Computed values

GGA-PBEsol predicts that cubic Al2LiPd (space group Fm-3m, #225) has an electronic DOS in a window of about ±0.2 eV centered on the Fermi energy of 0.222 states/eV per atom and an average vF of 10.75 10⁵ m/s.